{"formula": "ZnO", "sg": "P63mc", "case": "interstitial Na at the threading edge (a-type) dislocation, Burgers vector 1/3⟨11-20⟩, line along [0001], glide plane (1-100), core structure: 8 ring, one defect per 10.4 Å of line", "xc": "DFT-r2SCAN", "remark": "this method missed its lab check in Si; the core shifts or is rebuilt, so it depends on the defects' spacing", "binding energy to the dislocation (positive if they attract, Fermi level 0.18 eV above the valence band) [eV]": 1.49, "binding energy to the dislocation (positive if they attract, Fermi level 1.19 eV above the valence band) [eV]": 1.49}
{"formula": "hexafluorobutadiene adsorbed on bare monoclinic HfO2(001)", "case": "0.95 intact molecules per nm²", "xc": "r²SCAN+rVV10", "remark": "not checked against measurements; the surface is metastable, as it has a lower form; at best metastable, as a reacted form is lower in r2SCAN+rVV10; a bond of the surface opens", "adsorption energy (negative if bound) [eV]": -2.45}
{"formula": "one W atom dissolved in the fluorosilicate dielectric (SiOF) with 7% F", "case": "total charge +2, EF halfway between the band edges, sample mean over cells with the metal at each cell's lowest-energy site", "xc": "HSE06 on r²SCAN geometries", "remark": "not checked against measurements; the glass is a bond-switching model", "solution energy (against a free W atom) [eV]": -1.12}
{"formula": "α-cristobalite SiO2(101) with 2.4 OSiMe3 and 2.4 OH per nm²", "case": "surface O atom (bonded to H and Si, and to Al of the adsorbate; 3.4 Å below the adsorbate-free surface's top heavy atom) beside intact adsorbed AlMeCl2, coverage 0.61 per nm²", "xc": "r²SCAN on r²SCAN+rVV10 geometries", "remark": "one of several forms of this termination", "Bader charge of O (ground state) [e]": -1.54, "Bader charge of O (with the core hole, counting its charge) [e]": -0.96}
{"formula": "Ta4N5", "sg": "I4/m", "case": "interstitial Hf", "xc": "DFT-r2SCAN", "remark": "not checked against measurements; it pushes an atom of Ta off its site", "solution energy (against bulk Hf) [eV]": -0.82}
{"formula": "SiMe3(NMe2) adsorbed on 4H-SiC(000-1), with one H on each top C atom", "case": "1.02 intact molecules per nm²", "xc": "r²SCAN+rVV10", "shortest nonbonded distance from adsorbate N to surface H [Å]": 2.51}
{"formula": "amorphous gallium zinc oxide with an atomic Ga:Zn ratio of 5:1", "case": "O atom (bonded to 3 Ga; 2.64 Å from the defect) at an O vacancy (charge +2; the missing O was bonded to 3 Ga; nearest metals Ga at 2.1 Å, Ga at 2.6 Å, Ga at 2.7 Å, Ga at 2.9 Å and Ga at 3.8 Å)", "xc": "DFT-r2SCAN", "remark": "not checked against measurements; a learned potential made the glass; includes a lasting rearrangement of the glass; without the cell's charged background, about 0.2 eV higher per unit of positive charge; with the core hole its sign may differ", "initial-state O 1s binding-energy shift (relative to its element's mean in the defect-free film) [eV]": 0.82, "initial-state O 1s binding-energy shift (relative to the same atom without the defect) [eV]": 0.27}
{"formula": "Ge", "case": "O–Sb complex (O_i–Sb_Ge), at the measured lattice, charge +1, C1 symmetry, atom: the defect's O, with 2 Ge as neighbours", "xc": "DFT-r2SCAN", "on-site force constant (stiffest axis, with all other atoms held) [eV/Å²]": 37.5, "on-site force constant (middle axis, with all other atoms held) [eV/Å²]": 7.41, "on-site force constant (softest axis, with all other atoms held) [eV/Å²]": 0.66}
{"formula": "bare TiN(100)", "case": "ordered monolayer of the thiol C6HF5S (R-SH → RS* + ½ H2, R = pentafluorophenyl), 3.74 molecules per nm², 2 per cell", "xc": "rev-vdW-DF2", "mean number of bonds to the surface [per molecule]": 2, "mean bond length from the molecule's F to the surface's Ti [Å]": 2.34, "mean bond length from the molecule's S to the surface's Ti [Å]": 2.44}
{"formula": "bare (110) surface of rutile TiO2", "case": "N atom (in C2H6N; bonded to 2 C, and to Ti of the surface) of reacted Hf(NMe2)4 (split into C6H18HfN3 (on O and Ti) and C2H6N (on Ti)), adsorbed at an areal density of 0.87/nm²", "xc": "r²SCAN on r²SCAN+rVV10 geometries", "remark": "other products may be lower", "Bader charge of N (ground state) [e]": -1.21, "Bader charge of N (with the core hole, counting its charge) [e]": -1.17, "adsorbate's gain of Bader electrons with the core hole (which overstates the charge transfer)": 0.42}
{"formula": "cubic ZrN", "sg": "Fm-3m, No. 225", "case": "one Ar atom captured by the N monovacancy, 6 Zr and 12 N around the argon atom", "xc": "PBEsol on rescaled r²SCAN geometries", "remark": "not checked against measurements; the small cell strains the interstitial, raising its energy", "binding energy of interstitial Ar to the vacancy (positive if they attract, without zero-point energy) [eV]": 4.70, "binding energy of interstitial Ar to the vacancy (positive if they attract, with zero-point energy from r2SCAN) [eV]": 4.72}
{"formula": "amorphous InGaZnO4 (cooled at 270 K/ps)", "case": "O atom (bonded to 2 In and 1 Ga; 3.28 Å from the defect) at an O vacancy with one H 3.0 Å away (charge -1; as H on metal; the missing O was bonded to 1 In, 1 Ga and 1 Zn; the metals nearest to the vacant site are Zn at 1.6 Å, In at 2.0 Å, Ga at 2.5 Å, Zn at 3.1 Å and Zn at 3.5 Å)", "xc": "HSE06 on r²SCAN geometries", "remark": "such values missed their lab check; a learned potential made the glass; it may ionize in a larger cell; metals trap two of the electrons, and in HSE06 such forms are almost never as stable as charge +1; includes a lasting rearrangement of the glass", "quadrupole coupling C_Q of ¹⁷O [MHz]": 4.54}
{"formula": "Ru(0001) (clean)", "case": "band of the bend of CH bonded to two C and Ru (the 6th highest in wavenumber of 7 such; 3 modes per cell) at the reacting site after the step RuCp2 → Ru(C5H5)* + C5H5*, lateral cell size 1.0 nm²", "xc": "DFT-PBEsol", "remark": "such values missed their lab check in r2SCAN+rVV10; the product may have lower forms", "harmonic wavenumber (intensity-weighted mean) [cm-1]": 850}
{"formula": "Cl interstitial in amorphous In-Zn-O (In:Zn = 1:1)", "xc": "DFT-HSE06", "remark": "a learned potential made the glass; not checked against measurements; a lower hop is often missed; one hop doesn't show how mobile it is", "standard deviation over sites of the lowest single-hop barrier (charge -1, Cl moves to another place) [eV]": 0.69}
{"formula": "sphalerite-structure Al0.67Sc0.33N:(Zn,Si) with 2.08 at.% Zn and 2.08 at.% Si relative to all cations", "case": "fully relaxed, single Al30Sc16SiZnN48 SQS", "xc": "DFT-PBEsol", "remark": "not checked against measurements", "lattice constant a [Å]": 4.532}
{"formula": "α-Al2O3", "case": "substitutional In on the Al site, overall spin moment 1 μB when the defect charge is -1, 0 μB when it is -2", "xc": "DFT-HSE06", "remark": "one charge is never the lowest (negative U); such energies were too low in their lab check", "vertical photoionization energy (electron release from charge -2) [eV]": 2.20, "vertical emission energy if radiative (hole capture at charge -2) [eV]": 5.91}
{"formula": "amorphous gallium zinc oxide with an atomic Ga:Zn ratio of 2:1", "case": "O atom (bonded to 2 Ga and 1 Zn; 2.99 Å from the defect) at interstitial H (charge -1; as H on metal; nearest metals Ga at 1.6 Å, Zn at 2.5 Å, Zn at 3.0 Å, Zn at 3.1 Å and Zn at 3.2 Å)", "xc": "LAK on r²SCAN geometries", "remark": "such values missed their lab check; a learned potential made the glass; usually not the lowest form at this charge", "quadrupole coupling C_Q of ¹⁷O [MHz]": 5.40}
{"formula": "bare Al(111)", "case": "surface Al atom (bonded to 2 Al, and to 2 F and N of the adsorbate; 1.4 Å above the adsorbate-free surface's top heavy atom) beside reacted NF3 (split into N (on Al) and 3 × F (on Al)), coverage 0.91 per nm²", "xc": "PBEsol ΔSCF on r²SCAN+rVV10 geometries", "remark": "its lab check passed, but had no case like this; other products may be lower", "core-level Al 2p3/2 binding energy (from the Fermi level, calibrated to one measured line) [eV]": 73.68, "core-level Al 2p3/2 binding-energy shift (relative to the substrate's own line) [eV]": 1.03}
{"formula": "(010)-oriented β-Ga2O3 with a hydroxylated surface (terminal OH: 5.8 × 10¹⁴ cm⁻², bridging OH: 5.8 × 10¹⁴ cm⁻²)", "case": "surface O atom (bonded to H and Ga, and to Al of the adsorbate; 0.2 Å below the adsorbate-free surface's top heavy atom; one of 2 alike) beside the adsorbed product of the step O-H* + AlMe2(OiPr) → O-AlMe(OiPr)* + CH4, adsorbed at an areal density of 0.73/nm²", "xc": "PBEsol ΔSCF on r²SCAN+rVV10 geometries", "remark": "its lab check passed, but had no case like this; the product may have lower forms", "core-level O 1s binding energy (from the vacuum level of the adsorbate-free surface, calibrated to one measured line) [eV]": 537.11, "core-level O 1s binding-energy shift (relative to the substrate's own line) [eV]": 1.33}
{"formula": "product complex of the gas-phase abstraction Ru(EtCp)(dmpd) + F → Ru(cyclo[C(CHCH3)CHCHCHCH])(dmpd) + HF", "case": "doublet; dmpd: 2,4-dimethylpentadienyl", "xc": "ωB97M-V//ωB97X-D3(BJ)", "remark": "not checked against measurements", "enthalpy at 298 K relative to the separated reactants [kJ/mol]": -222.8}
{"formula": "Si(100)-(2×1), with one F on each dimer atom", "case": "one impact of a neutral 25 eV Ne atom, incident along the normal, on a line that passes 1.31 Å from Si 2.5 Å below the top and 0.63 Å from Si 3.9 Å below the top, slab at 0 K", "xc": "RPBE on r²SCAN geometries", "remark": "not checked against measurements; not converged with the k-mesh; one trajectory, not a mean", "lasting energy change (of the relaxed slab holding the Ne and whatever left it, at rest, over the untouched slab and the free projectile) [eV]": 6.82}
{"formula": "AlN", "case": "Ti–Li complex (Ti_Al–Li_Al), charge 0, spin 1/2, about Cs symmetry, nucleus: Ti with 4 N at 1.84 to 1.93 Å, part of the defect, 4.97 Å from the atom with the most spin", "xc": "DD-PBE0 on HSE06 geometries", "remark": "not checked against measurements", "quadrupole coupling eQVzz/h of ⁴⁷Ti [MHz]": -12.8}
{"formula": "amorphous indium gallium oxide with an atomic In:Ga ratio of 1:2", "case": "In atom (bonded to 6 O at 2.01 to 2.59 Å), sample 3, generated by quenching, no defect introduced", "xc": "r²SCAN with semicore states", "remark": "such values missed their lab check, which had only other elements; a learned potential made the glass; the sign means little, as η is near 1", "quadrupole coupling C_Q of ¹¹⁵In [MHz]": 250}
{"formula": "bond scission in Co(CH2CHCH2)(CO)3* to give Co(CH2CHCH2)(CO)2* and CO* on Si-terminated CoSi2(111) with a pre-existing H adlayer of 8.1 atoms per nm²", "case": "simulation cell of 1.49 nm² in the surface plane", "xc": "harmonic transition-state theory on r²SCAN+rVV10//rev-vdW-DF2", "remark": "the same calculation in rev-vdW-DF2 missed its lab check on clean surfaces' barriers; the layer has a lower arrangement that the search missed; may be too fast, as any rise to the separated fragments isn't counted", "log10 of the forward rate constant in s⁻¹ (200 °C)": 10.4, "log10 of the forward rate constant in s⁻¹ (300 °C)": 10.8, "log10 of the forward rate constant in s⁻¹ (400 °C)": 11.1}
{"formula": "hexagonal NbSi2", "sg": "P6222, No. 180", "case": "B interstitial migration, fastest diffusion direction, in the (001) plane, p(B2H6) = p(H2) = 1 bar, assuming a dilute solution and no compound formation", "xc": "r²SCAN+rVV10 + harmonic transition-state theory on rescaled r²SCAN geometries and vibrations", "remark": "not checked against measurements", "log10 of the permeability in atoms/(m s) (100 °C)": -13.0}
{"formula": "reaction Ti(N(CH3)2)2Cl2* → Ti(N(CH3)2)2Cl* + Cl* on Al-terminated γ-TiAl(110) precovered with 5.8 C2H5 per nm²", "case": "simulation cell of 1.37 nm² in the surface plane", "xc": "harmonic transition-state theory on r²SCAN+rVV10//rev-vdW-DF2", "remark": "the same calculation in rev-vdW-DF2 missed its lab check on clean surfaces' barriers; the barrier may be too high, as the path starts above the reactants' lowest state; the surface itself rearranges; the energy of spin polarization is rev-vdW-DF2's; the program warned about an electronic state; the layer rearranges into a higher form than its reference, and a lower one may exist; may include a further rebuilding of the surface; the slab's lower magnetic state isn't used; may be too fast, as any rise to the separated fragments isn't counted", "log10 of the reaction probability per collision from the gas (300 °C, if the layer doesn't block it)": -11.2}
{"formula": "diamond (C)", "case": "substitutional Os atom, charge +1, spin 1/2, about D2d symmetry, nucleus: Os with 12 C at 1.83 to 2.59 Å, part of the defect and with the most spin", "xc": "DD-PBE0 on HSE06 geometries", "remark": "transition-metal guests' couplings missed their lab check; much of the isotropic part may be the PAW potential's error; the PAW potential made test molecules' isotropic parts too large; the orbital term is left out, and may be large; the isotropic part lacks core polarization", "isotropic ¹⁸⁹Os hyperfine coupling a [MHz]": -155}
{"formula": "hexagonal La2O3", "sg": "P-3m1", "case": "Cr on La's site, charge -2, spin 5/2, about C1 symmetry, nucleus: O with 4 La at 2.33 to 2.65 Å, 2.89 Å from the atom with the most spin", "xc": "DD-PBE0 on HSE06 geometries", "remark": "this charge is never the stable one; the ground state is unsure", "isotropic ¹⁷O hyperfine coupling a [MHz]": -4.38, "axial ¹⁷O hyperfine coupling b (A∥ = a + 2b) [MHz]": -1.15, "quadrupole coupling eQVzz/h of ¹⁷O [MHz]": -1.74, "net spin on the atom (in its Voronoi cell) [electrons]": 0.063}
{"formula": "H abstraction from Co(acac)3* by the Co(0001) surface to form Co(CH3C(O)CHC(CH2)O)(acac)2* and H*", "case": "acac: acetylacetonate", "xc": "r²SCAN+rVV10//rev-vdW-DF2", "remark": "the same calculation in rev-vdW-DF2 missed its lab check; its magnetic state may differ from rev-vdW-DF2's; close to its periodic image, so may depend on the cell's size; the barrier may be far too high, as the path may not begin at the reactant's lowest pose; it probably has a faster way to split", "activation barrier from the adsorbed reactant [eV]": 0.97, "energy of the transition state relative to the gas-phase reactant [eV]": -2.44}
{"formula": "H solute at the Σ9(221)[1-10] STGB in bcc W", "case": "solute coverage of one atom per 0.90 nm²", "xc": "DFT-r2SCAN", "remark": "not checked against measurements", "free-surface segregation energy from an interstitial site in bulk W (negative if bound) (solute at its most stable site on either fracture surface) [eV]": -1.99}
{"formula": "Co/Mo(110) (single adatom, 1.5% biaxial tensile strain)", "xc": "transition-state theory on RPBE with r²SCAN+rVV10's prefactor", "remark": "not checked against measurements; functionals disagree on its spin", "rate per path of hopping in the easiest direction (25 °C) [s⁻¹]": 100000, "rate per path of hopping in the easiest direction (100 °C) [s⁻¹]": 3.2e+06, "rate per path of hopping in the easiest direction (250 °C) [s⁻¹]": 1.6e+08, "rate per path of hopping in the easiest direction (400 °C) [s⁻¹]": 1.4e+09}
{"formula": "amorphous indium zinc oxide with an atomic In:Zn ratio of 1:5", "case": "Zn atom (bonded to 4 O; 3.84 Å from the defect) at an O vacancy (charge 0; the missing O was bonded to 2 In and 2 Zn; nearest metals In at 1.7 Å, Zn at 1.9 Å, Zn at 2.1 Å, In at 2.9 Å and Zn at 3.2 Å)", "xc": "DFT-r2SCAN", "remark": "not checked against measurements; a learned potential made the glass; it may ionize in a larger cell; with the core hole its sign may differ", "initial-state Zn 1s binding-energy shift (relative to its element's mean in the defect-free film) [eV]": -0.19, "initial-state Zn 1s binding-energy shift (relative to the same atom without the defect) [eV]": 0.04}